{"compound": "ilmenite-type CaTiO3", "system": "stress-free, space group R-3", "method": "r²SCAN+rVV10", "remark": "not checked against measurements; the ilmenite-type cell's phonons weren't tested", "shortest lattice parameter [Å]": 5.272, "second-longest unit-cell edge [Å]": 5.272, "longest lattice parameter [Å]": 14.932, "cell volume divided by the number of formula units [Å^3]": 59.91, "largest deviation of an atom from its ideal position [Å]": 0.08}
{"compound": "IrAl", "space_group": "Pm-3m", "system": "Ru on Ir's site", "method": "PBEsol", "remark": "not checked against measurements", "relative formation energy of Ru (most stable site = 0) under extreme Ir-rich conditions, at which a native defect forms at no energy cost [eV]": 0.00, "relative formation energy of Ru (most stable site = 0) under extreme Al-rich conditions, at which a native defect forms at no energy cost [eV]": 0.00, "relative formation energy of Ru (most stable site = 0) at chemical potentials midway between the two limits [eV]": 0.00}
{"compound": "reaction [Zn(NO3)(H2O)5]⁺ + NO3⁻ ⇌ [Zn(NO3)2(H2O)4] + H2O in water", "system": "ligand, in any protonation state: nitrate", "method": "r²SCAN-D4/SMD//B3LYP-D4 with 12 explicit outer waters", "remark": "the same calculation in ωB97M-V/SMD missed its lab check; the method's mean absolute error on like measurements is 1.9 log units", "base-10 logarithm of the binding constant K at 25 °C": 2.2}
{"compound": "gaseous WHF3", "system": "name: trifluorohydridotungsten", "method": "r²SCAN-D4//ωB97X-D3(BJ)", "remark": "the singlet is spin-contaminated, so the true gap is probably about twice this", "S–T gap E_singlet − E_triplet (without ZPVE) [eV]": 0.37}
{"compound": "orthorhombic Hg1 Na2 Pb1", "space_group": "#63", "system": "r2SCAN structure, axes c < b < a", "method": "r²SCAN + SOC", "ballistic conductance per unit area across the (111) plane [×10¹⁵ S/m²]": 0.0932}
{"compound": "silicon", "system": "substitutional Nb dopant, charge 0, spin 1/2, about D2d symmetry, nucleus: Nb with 4 Si at 2.51 to 2.52 Å, part of the defect and with the most spin", "method": "DD-PBE0 on HSE06 geometries", "remark": "transition-metal guests' couplings missed their lab check; much of the isotropic part may be the PAW potential's error; the PAW potential put a test molecule's isotropic part far off; the orbital term is left out, and may be large", "A_iso(⁹³Nb) [MHz]": -6.21}
{"compound": "gaseous NiBr(NH2)", "system": "name: amidobromonickel", "method": "ωB97M-V//ωB97X-D3(BJ)", "E(anion//anion) − E(anion//neutral) [eV]": -0.02}
{"compound": "(100) surface of β-ZrF4", "system": "reaction ZrI* + 3 F* → Zr vacancy + ZrF3I(g) at a top Zr atom (originally bonded to 6 F), 1.54 nm² cell", "method": "HSE06-D3(BJ)//r²SCAN+rVV10", "remark": "not checked against measurements", "desorption energy (E_des) of the etch product [eV]": 3.11}
{"compound": "a-SiO2/a-InGaZnO4 stack", "system": "O atom (bonded to 1 Si at 1.67 Å, 1 Ga at 2.04 Å and 1 In at 2.19 Å; 0.8 Å into the amorphous InGaZnO4 from the interface) in a stack", "method": "HSE06", "remark": "one small model of the interface", "net charge on O from ground-state IAO population analysis [e]": -0.86}
{"compound": "hydroxylated monoclinic ZrO2(-111) with 4.5 bridging OH nm⁻²", "system": "bis(2,4-dimethylpentadienyl)ruthenium adsorbed, 1.33 nm² cell", "method": "transition-state theory on HSE06-D3(BJ)//r²SCAN+rVV10", "remark": "not checked against measurements", "molecular desorption activation energy from the local Arrhenius slope at 250 °C [eV]": 1.20, "log10 of the molecular desorption rate constant in s⁻¹ at 150 °C": 3.2, "log10 of the molecular desorption rate constant in s⁻¹ at 250 °C": 6.0, "log10 of the molecular desorption rate constant in s⁻¹ at 350 °C": 7.9, "log10 of the molecular desorption rate constant in s⁻¹ at 450 °C": 9.2}
{"compound": "isolated Ru⁰–Ru⁰ atom pair", "system": "lowest electronic state found, spin-unrestricted", "method": "scalar-relativistic Hartree-Fock", "remark": "unlike r2SCAN's", "number of unpaired electrons (nα − nβ) at r = 2 Å": 2}
{"compound": "the gas-phase dissociative electron attachment e⁻ + SiMe(NH2) → SiMe⁻ + NH2", "method": "r²SCAN-D4//ωB97X-D3(BJ)", "remark": "not checked against measurements", "Eth (thermochemical, 0 K) [eV]": 3.32}
{"compound": "the gas-phase dissociative electron attachment e⁻ + BH3(PH3) → BH2(PH3) + H⁻", "method": "PBE0-D3(BJ)//ωB97X-D3(BJ)", "remark": "not checked against measurements", "Eth (thermochemical, 0 K) [eV]": 3.17}
{"compound": "thermal ALD of Mo on Mo(110) from MoO2(acac)2, then CH3CH2I, then H2", "system": "doses: 10 Pa for 2 s then 100 Pa for 10 s then 100 Pa for 10 s, with 5 s purges, acac: acetylacetonate", "method": "a mean-field microkinetic model on rev-vdW-DF2 (worse than guessing on published processes)", "remark": "this model missed its lab check; the model has no sink for the precursor's carbon, so any that stays limits growth; no growth of Mo, with solid MoC favoured; that may be false, as this functional puts deposition too far uphill; not yet steady", "net Mo atom uptake per ALD cycle at 100 °C [atoms/nm²]": 0.00, "net Mo atom uptake per ALD cycle at 400 °C [atoms/nm²]": 0.0071}
{"compound": "adsorbate-free Al(111)", "system": "Cl atom (in Cl3Hf; bonded to Hf; one of 3 alike) of the adsorbed product of the step HfCl4 → HfCl3* + Cl*, coverage 0.91 per nm²", "method": "r²SCAN ΔSCF on r²SCAN+rVV10 geometries", "remark": "not checked against measurements; the product may have lower forms", "ΔEB(Cl 2p3/2) relative to Hf-bonded Cl in HfCl4 gas with the surface's pre-adsorption work function added [eV]": -3.30, "ΔBE_initial(Cl 2p3/2) vs. Cl bonded to Hf in HfCl4(g), with Φ of the adsorbate-free surface added [eV]": -1.08, "final-state term of ΔBE(Cl 2p3/2) vs. Cl bonded to Hf in gas-phase HfCl4, after adding the work function Φ of the adsorbate-free surface [eV]": -2.22}
{"compound": "reaction Ir(EtCp)(cod)* → Ir(cyclo[CCH2CH2CHCHCH2CH2CH])(EtCp)* + H* on Ir(111) precovered with 1.2 (EtCp) per nm²", "system": "1.61 nm² cell, cod: 1,5-cyclooctadiene", "method": "r²SCAN+rVV10//rev-vdW-DF2", "remark": "the same calculation in rev-vdW-DF2 missed its lab check on clean surfaces' barriers; it binds differently on the clean surface", "change in apparent activation energy relative to the clean surface, both measured from the gas phase [eV]": 0.24}
{"compound": "InGaZnO4 in the amorphous state", "system": "O atom (bonded to 1 In and 2 Ga at 1.83 to 2.17 Å), defect-free, quenched sample 7", "method": "LAK on r²SCAN geometries", "remark": "such values missed their lab check; a learned potential made the glass", "C_Q (e²qQ/h) of ¹⁷O [MHz]": 4.37}
{"compound": "otherwise H-covered Ge(110)", "system": "band of the Ge-Si stretch of SiH2 bonded to C and Ge (one mode per cell) at the reacting site after the step SiH3CH3(g) → SiH2CH3* + H* (at two bonded surface atoms (bare Ge and bare Ge)), 1.4 nm² cell", "method": "r²SCAN+rVV10", "remark": "not checked against measurements; this method's intensities are noisy on Si and Ge, and weak ones by twofold or more; the product may have lower forms", "IR band intensity per simulation cell (electric field along the surface normal) [km/mol]": 0.0}
{"compound": "the CsCl-type RhAl(110) / one sheet of graphene / CsCl-type RhAl(110) junction", "system": "listed from the bottom up, matched at 5:12:5 surface cells, strained by up to 0.6%, each crystal's close-packed rows turned from the last one's by 5° then 5°, taking the sheet's zigzag rows", "method": "r²SCAN+rVV10", "remark": "an idealized interface", "area-normalized net Bader charge of the bottom RhAl slab [e/nm²]": 0.2, "net Bader charge per area of the graphene [e/nm²]": -0.3, "Bader net charge per unit area, upper RhAl [e/nm²]": 0.2}
{"compound": "amorphous HfSiO4 with one added Mo atom", "system": "charge +2, mean over cells", "method": "r²SCAN", "remark": "a learned potential made the glass", "QTAIM charge of Mo at the transition state of migration [e]": 1.42, "total spin magnetic moment at the top of the migration barrier [μ_B]": 4, "d_min(Mo–X), X = any atom, migration saddle point [Å]": 2.06, "strain energy of the amorphous host at the migration saddle point [eV]": 2.42}
{"compound": "two-atom system of uncharged Ar and As in free space", "system": "lowest electronic state found, relative to the separate atoms", "method": "scalar-relativistic PBE0", "remark": "not checked against measurements", "two-body interaction energy at 1.8 Å separation [eV]": 5.186, "two-body interaction energy at 2 Å separation [eV]": 3.019, "two-body interaction energy at 2.2 Å separation [eV]": 2.109, "two-body interaction energy at 2.4 Å separation [eV]": 1.362, "two-body interaction energy at 2.6 Å separation [eV]": 0.747, "two-body interaction energy at 2.8 Å separation [eV]": 0.402}
{"compound": "aqueous cleavage of the Si-N bond of Si(OPO(OH)2)(OH)2-NHSiH3 (a cluster model of nitride in phosphoric acid) by water", "system": "3 further explicit waters, in pure water, associative path", "method": "ωB97M-V/C-PCM//B3LYP-D4", "remark": "this method missed its lab check; ωB97M-V's Si-N barriers are far below those from measured etch rates", "ΔG‡ at 25 °C (maximum rise in G from the reactants or any prior minimum) [kJ mol⁻¹]": 34.7, "log₁₀(k_TST/s⁻¹) per bond (pure H₂O, 25 °C)": 6.7}
{"compound": "magnesium oxide", "system": "substitutional N impurity at the O site, charge +1, 2 unpaired electrons", "method": "r²SCAN", "smallest eigenvalue of the on-site force-constant matrix of N [eV/Å²]": 7.4, "intermediate principal value of the onsite force-constant tensor Φii of the nitrogen atom [eV/Å²]": 7.4, "N self-force constant along the stiffest principal axis [eV/Å²]": 11.1}
{"compound": "F on O's site in amorphous In-Ga-Zn oxide (In:Ga:Zn = 10:1:1)", "system": "at an O site originally bonded to In at 2.15 Å, In at 2.15 Å, In at 2.21 Å, In at 2.21 Å, Fermi level at the conduction band minimum, against ½F2 and ½O2", "method": "HISS", "remark": "a learned potential made the glass; not checked against measurements; one site in one model", "E^f (q = +1) [eV]": -0.38, "E^f (q = -1) [eV]": 3.07}
{"compound": "amorphous SiO2 with a methylated surface, used as a model of SiOCH, having 2.8 Si-CH3 and 1.4 OH per square nanometer", "system": "reaction AlH3(NMe3) → AlH3* + NMe3 (AlH3(NMe3) = trihydrido(trimethylamine)aluminium), 1.45 nm² cell", "method": "ωB97M-V//r²SCAN+rVV10", "remark": "not checked against measurements; one patch of a glass that a learned potential made; the slab may have a lower form", "energy change of reaction from isolated reactants to adsorbed products [eV]": -0.07, "reaction energy including product desorption, relative to the separated reactants [eV]": 0.44, "by-product desorption energy [eV]": 0.51}
{"compound": "isolated V atom on substrate-free 1T-SnS2 single layer with a cross-layer S vacancy pair on nearest-neighbour top and bottom sites", "system": "at the transition state for passing through", "method": "r²SCAN+rVV10", "energy required to deform the sheet [eV]": 2.10}
{"compound": "free-standing (101) slab of tetragonal (P42/nmc) ZrO2 with 6 cation layers", "system": "indexed on a 3.6 × 3.6 × 5.2 Å cell, bare, doped with 2 Al for Zr and 1 O vacancy per 45 Å² cell, dopants in the second cation layer", "method": "LDA on r²SCAN+rVV10 geometries", "remark": "not checked against measurements", "solution energy E_sol with respect to α-alumina and monoclinic ZrO2 [eV per Al]": 0.811, "dopant-induced shift in the vacuum-level step ΔE_vac (dopant side minus far side) [eV]": -0.72}
{"compound": "amorphous phase of In-Ga-Zn-O with 3:1:1 cation stoichiometry", "system": "In atom (bonded to 6 O at 2.08 to 2.54 Å), defect-free, quenched sample 3", "method": "HSE06 on r²SCAN geometries", "remark": "such values missed their lab check, which had only other elements; a learned potential made the glass", "¹¹⁵In quadrupolar coupling constant C_Q [MHz]": -211}
{"compound": "OH-terminated wz-CoO(0001), 5.7 bridge-bonded OH per nm², a model for cobalt's native oxide", "system": "reaction [C2H3O2]* + MoCl5 → Cl* + [C2H3O2]MoCl4* at a full inhibitor layer of acetic acid (bound by AcOH + OH* → C2H3O2* + H2O; 5.7 per nm²), less one molecule per cell,, 1.40 nm² cell, gas at 10 Pa", "method": "transition-state theory on r²SCAN+rVV10", "remark": "not checked against measurements; from a constrained structure, not a true saddle; its electronic state is in doubt; other bonds change too; the product can fall back, so it assumes a further step that takes 1 s; with estimated vibrations", "log10(r_net / s⁻¹) per site at 250 °C, competing reactions neglected": -2.4, "log10(r_net / s⁻¹) per site at 400 °C, competing reactions neglected": -4.6, "log10(r_net / s⁻¹) per site at 550 °C, competing reactions neglected": -6.2}
{"compound": "gas-phase reaction Mo(OMe)6 + NH3 → Mo(NH2)(OMe)5 + MeOH", "method": "ωB97M(2)//PBE0-D3(BJ)", "remark": "not checked against measurements; the barrier from the reactants' complex may be much higher", "enthalpy of activation at 298 K (one step, relative to separated reactants) [kJ mol⁻¹]": 79.9}
{"compound": "gaseous CoFCl", "system": "name: chlorofluorocobalt", "method": "B2GP-PLYP-D3(BJ)//ωB97X-D3(BJ)", "remark": "not checked against measurements; spin-contaminated", "electron affinity (vertical) [eV]": 2.10, "EA (adiabatic) [eV]": 2.12, "vertical detachment energy of the anion [eV]": 2.20}
{"compound": "Ga dangling bond back-bonded to three N atoms near the interface of SiO2 on the polar faces of Al0.25Ga0.75N", "system": "0.6 Å into the Al0.25Ga0.75N from interface 1, the metal face, (0001), of Al0.25Ga0.75N against SiO2, total charge 0, reaction: Ga• + HCl → Ga-Cl + H", "method": "RPBE", "remark": "one path at one site in one model; the released atom ends up bonded, not free; an end point may not be fully relaxed; may include a change elsewhere in the stack; the path dips below its start; not checked against measurements", "EIS − E(DB⁰) − E(HCl, gas) [eV]": 1.19}